Simulation summary

We ran r2SCAN+rVV10 on ZnEt2 adsorbed on fluorinated α-Al2O3(1-102), with 8.2 terminal F and 8.2 bridging F per nm² (molecular adsorbate, areal density 0.82 nm⁻²) (remark: not checked against measurements; the surface is metastable, as it has a lower form; at best metastable, as a reacted form is lower in r2SCAN+rVV10) and found that its adsorption energy (negative if bound) is -0.52 eV.

When an In atom (bonded to 5 O; 2.03 Å from the defect) at an O vacancy (charge +2; the missing O was bonded to 3 In and 1 Ga; nearest metals In at 2.0 Å, In at 2.0 Å, Ga at 2.2 Å, In at 2.6 Å and Ga at 3.7 Å) in a-InGaO (In:Ga = 3:1) is calculated with r2SCAN (remark: such values missed their lab check, which had only other elements; a learned potential made the glass), the quadrupole coupling C_Q of ¹¹⁵In is -170 MHz and the field-gradient asymmetry η is 0.15.

We ran optB88-vdW//rev-vdW-DF2 on bond scission in HCOOH* to give HCO* and OH* on Ru(10-15) with a pre-existing C2H5 adlayer of density 5.9 nm⁻² (cell cross-section 1.35 nm^2) (remark: the same calculation in rev-vdW-DF2 missed its lab check on clean surfaces' barriers; the layer has a lower arrangement that the search missed; the barrier may be too high, as the path starts above the reactants' lowest state; the layer rearranges into a higher form than its reference, and a lower one may exist; the search may have missed a lower arrangement of the layer; any barrier to entering the layer is left out) and found that its energy of the transition state relative to the gas-phase reactant is 0.07 eV.

When the reaction TaI5* → TaI4* + I* on Al-terminated Al3Ta(110) precovered with 5.7 I per nm² (cell cross-section 1.4 nm^2) is calculated with r2SCAN+rVV10//rev-vdW-DF2 (remark: the same calculation in rev-vdW-DF2 missed its lab check on clean surfaces' barriers; the layer rearranges into a higher form than its reference, and a lower one may exist; no saddle was found on the path), the energy of the proposed path's top above the adsorbed reactant is 0.61 eV.

We ran r2SCAN on an O atom (bonded to 4 Zn; 2.97 Å from the defect) at an O vacancy (charge 0; the missing O was bonded to 4 Zn; nearest metals Zn at 1.2 Å, Zn at 1.5 Å, Zn at 2.6 Å, Zn at 3.0 Å and Zn at 3.0 Å) in a-InZnO (In:Zn = 1:3) (remark: not checked against measurements; a learned potential made the glass; it may ionize in a larger cell; includes a lasting rearrangement of the glass; with the core hole its sign may differ) and found that its initial-state O 1s binding-energy shift (relative to its element's mean in the defect-free film) is -0.25 eV and its initial-state O 1s binding-energy shift (relative to the same atom without the defect) is 0.20 eV.

We ran rev-vdW-DF2 on the band of the O-H stretch of OH bonded to Ru and Si (one mode per cell) at the reacting site before the step O-Ru(C5H5)* + H2O + H2O → O-Ru(OH)* + CpH + H2O (earlier: RuCp2 binds at O-H and loses Cp as CpH) on Q³ α-cristobalite SiO2(101) surface (4.9 SiOH nm⁻²) (supercell cross-section 1.6 nm²) (remark: such values missed their lab check in r2SCAN+rVV10) and found that its harmonic wavenumber is 3664 cm-1.

We ran r2SCAN-D4/SMD//B3LYP-D4 on oxidation of Si(OSiH3)2(SiH3)-H at its Si-H bond by H2SO5 in aqueous solution (Si native oxide cluster model) (3 more explicit waters, c(etchant) = 1 mol/L, etchant preassembled, oxidation in multiple steps) (remark: this method missed its lab check) and found that its Gibbs energy of the reactant complex relative to the separated reactants (25 °C) is 31.5 kJ/mol, its Gibbs energy of the first transition state relative to the separated reactants (Si-O forms and 3 H transfers, 25 °C) is 83.0 kJ/mol, its Gibbs energy of the second transition state relative to the separated reactants (H-O forms, Si-H breaks, O-O breaks and 3 H transfers, 25 °C) is 73.4 kJ/mol and its Gibbs energy of the product complex relative to the separated reactants (25 °C) is -433.2 kJ/mol.

When Ti dissolved in nickel disilicide (NiSi2) (Fm-3m) (Δμi ≤ 0 and vacancy E_f ≥ 0 as the only bounds on the rich limits, no limits from other compounds) is calculated with r2SCAN (remark: not checked against measurements; this route is in doubt), the equilibrium activation energy of diffusion as an interstitial, from its most stable site (Ni-rich) is 5.40 eV and the equilibrium activation energy of diffusion as an interstitial, from its most stable site (Si-rich) is 5.23 eV.